DFT results

Q: What does HSE06 hybrid DFT give for FrCrMo2O8 (space group No. 164)?
A: The theoretical band gap is 4.19 eV.

Q: What does r²SCAN+rVV10 give for C4H8AsOPS2 (space group No. 2)?
A: The average volume per atom is 11.2 A^3/atom.

Q: What does r2SCAN meta-GGA give for SrMg3Ir (space group P4/nmm)?
A: The N(E_F) including spin-orbit coupling is 0.39 per eV per atom.

Task: estimate the r2SCAN meta-GGA result for ScVB3 (space group No. 63).
Answer: product of resistivity and electron mean free path along the least favourable axis 22.7 ×10⁻¹⁶ Ω m²

Q: What does r2SCAN meta-GGA give for ordered W0.2Mo0.8 (space group No. 12)?
A: The unscreened Drude plasma energy is 8.06 eV, the minimum unscreened plasma energy over polarizations is 7.84 eV, the lowest-energy plasmon is 11.07 eV, the solar absorptance α_s (opaque) is 35 %, the visible transmittance T_vis at a film thickness of 10 nm is 14 % and the spectral extent of optical hyperbolicity is 0.00 eV.

Q: What does r2SCAN meta-GGA give for CuZnF5 (space group No. 14)?
A: The net magnetization is 0.00 μ_B/atom.

Task: estimate the r2SCAN meta-GGA result for V5RuGe2 (space group No. 115).
Answer: modulus of rigidity (G) 122 GPa, Young's modulus 308 GPa, Poisson's ratio 0.26, theoretical density 7.90 g/cm^3, incompressibility K 217 GPa and universal anisotropy index A^U 0.11

Task: estimate the r2SCAN meta-GGA result for Cs4Au3 (space group No. 220).
Answer: mean Bader charge on cesium atoms 0.71 e and mean Bader charge on gold atoms -0.95 e

Task: estimate the r2SCAN meta-GGA result for Yb2Cu4As3 (space group P-62m).
Answer: interband imaginary permittivity ε″ at 3 eV 15 and interband imaginary permittivity ε″ at 5 eV 8.2

Q: What does r2SCAN meta-GGA give for Na6SnO5 (space group No. 107)?
A: The splitting of the top two valence bands is 0.40 eV.

Q: What does r2SCAN meta-GGA give for BaTa4O11 (space group No. 182)?
A: The ⟨V_Bader⟩(Ba) is 22.4 Å³, the ⟨V_Bader⟩(Ta) is 9.1 Å³ and the ⟨V_Bader⟩(O) is 13.6 Å³.

Task: estimate the r2SCAN meta-GGA result for CdSbS2Br (space group C2/m).
Answer: V_zz(Sb) -23.4 ×10²¹ V/m², asymmetry parameter of the electric field gradient at Sb 0.09, Sb quadrupolar coupling constant C_Q (absolute value) 308 MHz, highest NQR transition frequency for Sb 92.2 MHz, V_zz(Br) -15.8 ×10²¹ V/m² and asymmetry parameter of the electric field gradient at Br 0.08

Task: estimate the r²SCAN+U result for Cs2Cu3CoF10 (space group P-1).
Answer: minimum Cu–F interatomic distance 1.86 angstrom, minimum Co–F interatomic distance 2.01 angstrom and minimum Cs–F interatomic distance 2.88 angstrom

Q: What does r2SCAN meta-GGA give for Ti5NbN6 (space group No. 12)?
A: The real part ε_1 of the complex permittivity for 633 nm light is -13 and the ε_2 at 633 nm is 3.2.

Q: What does r2SCAN meta-GGA give for Ti3Si (space group No. 82)?
A: The largest sphere-integrated spin magnetic moment is 0.40 μ_B, the splitting between spin-up and spin-down bands averaged over the top 1 eV of filled states is 0.026 eV, the average spin splitting within 1 eV above the conduction band minimum is 0.043 eV, the max. current spin polarization P_max is 17 % and the energy difference E_non-AM − E_AM between the most stable non-altermagnetic and altermagnetic orders is -0.3 meV per magnetic atom.

Q: What does r2SCAN meta-GGA give for BiRhS2 (space group No. 166) (remark: metallic, and in good metals electrons carry most of the heat)?
A: The bulk/shear modulus ratio is 3.80, the longitudinal wave speed c_L is 4.14 km s⁻¹, the shear wave velocity is 1.83 km s⁻¹, the mean sound speed is 2.06 km s⁻¹, the Debye temperature is 220 K and the κ_L,min is 0.56 W/m-K.

Task: estimate the r²SCAN+U result for AcCo4O8 (space group No. 12).
Answer: m*_DOS (electrons) 6.6 m_e, effective density of states in the conduction band at room temperature 4.2e+20 cm⁻³, energy separation to the next conduction band of the same spin 0.28 eV, effective hole mass 2.5 m_e, hole DOS mass m_dh 2.2 m_e and effective density of states at the valence band edge at room temperature 8.3e+19 cm⁻³

Q: What does r2SCAN meta-GGA give for TaCo2Ru (space group No. 123)?
A: The interband imaginary permittivity ε″ at 0.5 eV is 64, the interband imaginary permittivity ε″ at 0.75 eV is 37, the interband imaginary permittivity ε″ at 1 eV is 33, the interband imaginary permittivity ε″ at 1.25 eV is 30, the interband imaginary permittivity ε″ at 1.5 eV is 31 and the interband imaginary permittivity ε″ at 2 eV is 35.

Q: What does r2SCAN meta-GGA give for Li4Cu3CrO8 (space group No. 166)?
A: The m*_DOS (electrons) is 4.0 m_e, the effective density of states in the conduction band at room temperature is 2e+20 cm⁻³, the energy separation to the next conduction band of the same spin is 0.09 eV, the effective hole mass is 2.9 m_e, the hole DOS mass m_dh is 12 m_e and the effective density of states at the valence band edge at room temperature is 1.1e+21 cm⁻³.

Q: What does r2SCAN meta-GGA give for Ca3Ag3Au (space group No. 148)?
A: The CIELAB lightness L* is 88, the color coordinate a* is -1, the b* coordinate in CIELAB colour space is 4 and the metric chroma C*_ab is 4.

Task: estimate the r2SCAN meta-GGA result for YMg2Ni9 (space group No. 166).
Answer: single-crystal elastic constant C11 246 GPa, single-crystal elastic constant C12 108 GPa, single-crystal elastic constant C13 87.7 GPa, single-crystal elastic constant C33 279 GPa, single-crystal elastic constant C44 67.8 GPa and single-crystal elastic constant C14 11.5 GPa

Q: What does r2SCAN meta-GGA give for Ti3TaN4 (space group No. 221)?
A: The bulk modulus B is 313 GPa.

Q: What does HSE06 hybrid DFT give for CsNpBS4 (space group No. 11)?
A: The theoretical band gap is 1.63 eV.

Task: estimate the r²SCAN+rVV10 result for Sr2(O2)Br3 (space group No. 12).
Answer: m*_DOS (electrons) 14 m_e, effective density of states in the conduction band at room temperature 1.3e+21 cm⁻³, energy separation to the next conduction band of the same spin 2.47 eV, effective hole mass 13 m_e, hole DOS mass m_dh 9.1 m_e and effective density of states at the valence band edge at room temperature 6.9e+20 cm⁻³